HoPt [Pnma, No. 62]
functional: r2SCAN meta-GGA
density of electronic states at εF: 0.52 per eV per atom

La8PtAg2 [C2/m]
functional: r2SCAN meta-GGA
density of electronic states at εF: 0.81 per eV per atom

Y₂HfO₅ [Pnma, No. 62]
functional: r2SCAN + SOC
magnitude of the valence-band spin splitting: 0.00 meV
valence-band spin-splitting constant: 0.00 eV Å
CB spin splitting: 0.00 meV
conduction band spin splitting parameter αc: 0.00 eV Å

Hf₄Ni₃Ir [Pmm2, No. 25]
functional: r2SCAN meta-GGA
ε2^inter(0.5 eV): 80
ε2^inter(0.75 eV): 59
ε2^inter(1 eV): 46
ε2^inter(1.25 eV): 31
ε2^inter(1.5 eV): 24
ε2^inter(2 eV): 19

Na₂NpSe₃ [C2/m, No. 12]
functional: r2SCAN+rVV10
spacing between the uppermost valence band and the next one of like spin: 0.07 eV

KCrAlH₆ [P-6m2, No. 187]
functional: r2SCAN shifted to the HSE06 gap
real part of the refractive index at 589 nm with the electric field perpendicular to c: 2.11
RI at 589 nm (along c): 1.90

BaIrAl₆ [P4/mmm, No. 123]
functional: r2SCAN meta-GGA
atomic volume: 21 Å^3/atom

RbCo₂SbCl₈ [R-3, No. 148]
functional: r2SCAN+U+rVV10
Co spin moment magnitude (with SOC): 2.54 μ_B

C₂₀H₃₆N₄O₁₀ [P-1, No. 2]
functional: r2SCAN+rVV10
energy above hull (E_hull): 108 meV/atom
E_coh: 4.54 eV atom⁻¹
mass density: 1.42 g/cm3

Cs₃Ge₂Cl₇ [I4/mmm, No. 139]
functional: r2SCAN+rVV10
average Bader charge of Cs: 0.87 e
average Bader charge of Ge: 1.17 e
average Bader charge of Cl: -0.71 e

Co₂HfSi [Cmcm, No. 63]
functional: r2SCAN meta-GGA
average QTAIM atomic volume of Co: 13.8 Å³
average QTAIM atomic volume of Hf: 12.9 Å³
average QTAIM atomic volume of Si: 13.3 Å³

YAgCuTe₃ [P2₁/m, No. 11]
functional: r2SCAN+rVV10
atomic volume: 26 Å^3/atom

Cs₆Au₃ClF₂ [C2/m, No. 12]
functional: r2SCAN+rVV10
atomic volume: 36 Å^3/atom

SrW6S8 [R-3]
functional: r2SCAN meta-GGA
unscreened free-carrier plasma energy ħω_p: 1.34 eV
lowest bare plasma energy over all polarisations: 1.28 eV
first (lowest) plasmon energy: 19.87 eV
fraction of incident sunlight absorbed by an opaque specimen: 67 %
luminous transmittance T_lum for a 10 nm thin film: 42 %
hyperbolic bandwidth: 0.00 eV

Mg₂PtAl₆ [P-3m1, No. 164]
functional: r2SCAN meta-GGA
ε2^inter(0.5 eV): 97
ε2^inter(0.75 eV): 54
ε2^inter(1 eV): 52
ε2^inter(1.25 eV): 41
ε2^inter(1.5 eV): 37
ε2^inter(2 eV): 31

SrSn₂Se₄ [I222, No. 23]
functional: r2SCAN + SOC
magnitude of the valence-band spin splitting: 13 meV
CB spin splitting: 3 meV
conduction band spin splitting parameter αc: 0.10 eV Å